Calculations on monoclinic Y-Pd-Au compound Y2Pd3Au4 (space group C2/m, monoclinic) with r2SCAN yield a shortest Pd–Au distance of 2.84 Å and a shortest Y–Pd distance of 2.88 Å. Calculations on hexagonal barium iron iridium oxide Ba3Fe2IrO9 (space group P6_3mc, hexagonal) with r²SCAN+U yield a magnetization of 0.17 T. With r²SCAN+rVV10, we obtain for rhombohedral yttrium nickel telluride Y2NiTe (space group R3m, rhombohedral) an average QTAIM charge of Y of 1.62 e, an average QTAIM charge of Ni of -1.88 e and an average QTAIM charge of Te of -1.36 e. With HSE06, we obtain for orthorhombic strontium calcium tungsten nitride Sr2CaWN4 (space group Pmn2_1, orthorhombic) a calculated band gap of 3.1 eV. Calculations on orthorhombic Fe-Ir-Pt compound Fe2IrPt5 (space group Pbam, orthorhombic) with r2SCAN yield a shortest Fe–Ir distance of 2.69 Å, a shortest Fe–Pt distance of 2.71 Å and a shortest Pt–Pt bond length of 2.71 Å. Calculations on cubic Ca-Ni-Zn compound CaNi4Zn (space group F-43m, cubic) with r2SCAN yield an intraband plasma frequency of 3.19 eV, a vF,rms of 2.07 ×10⁵ m/s, a product of electrical resistivity ρ and carrier mean free path λ of 13.8 ×10⁻¹⁶ Ω m² and a current spin polarisation P of 17 %. With r2SCAN, we obtain for trigonal calcium magnesium zinc fluoride CaMgZnF6 (space group P-31c, trigonal) an E_form of -3.5 eV atom⁻¹. With r²SCAN+rVV10 shifted to the HSE06 gap, we obtain for PbGe3Br8 (space group R-3m) a threshold energy for direct absorption of 1 per micrometer of 3.22 eV, a calculated absorption onset relative to the band gap of 0.26 eV, a threshold energy for direct absorption of 10 per micrometer of 3.84 eV, a coefficient of direct absorption for 589 nm light of 0.00 per μm and a maximum theoretical PV efficiency for a 0.5-micrometer-thick absorber (direct absorption only) of 3.0 %. Calculations on La2Ru2Al (space group Cmce) with r2SCAN yield an average volume per atom of 22 Å3/atom. With HSE06, we obtain for trigonal bismuth palladium selenide BiPd2Se3 (space group P-3m1, trigonal) a calculated band gap with SOC of 0.00 eV. With r2SCAN, we obtain for tetragonal Rh-Pd-Al compound RhPd2Al3 (space group P4/mmm, tetragonal) an average QTAIM charge of Rh of -2.20 e, an average QTAIM charge of Pd of -1.76 e and an average QTAIM charge of Al of 1.91 e. Calculations on monoclinic Ca-Mn-Rh compound Ca2MnRh2 (space group C2/c, monoclinic) with r2SCAN yield a DOS at EF of 0.42 per eV per atom. With r²SCAN+rVV10, we obtain for tetragonal TeSe (space group I4/mmm, tetragonal) a density of states at the Fermi level with spin-orbit coupling of 0.35 per eV per atom. With r2SCAN, we obtain for tetragonal Sc-Nb-Cu compound ScNbCu (space group P4/nmm, tetragonal) an absorption cross section per unit volume of a small sphere in water from 400 to 700 nm of 13 μm²/μm³ and an absorption cross section per unit volume of a small sphere in water from 700 to 1350 nm of 5.6 μm²/μm³. With r²SCAN+U, we obtain for Ca2ZnFeSi4O12 (space group C2) an E_form of -2.9 eV atom⁻¹. Calculations on tetragonal LuCmV2O8 (space group I-4m2, tetragonal) with r2SCAN yield an E_above_hull of 12 meV atom⁻¹, a crystal binding energy relative to isolated atoms of 6.55 eV atom⁻¹, a mass density of 6.69 g cm⁻³, a net magnetic moment of 7 μB per formula unit and a formation energy E_f calculated with spin–orbit coupling (SOC) of -3.190 eV atom⁻¹.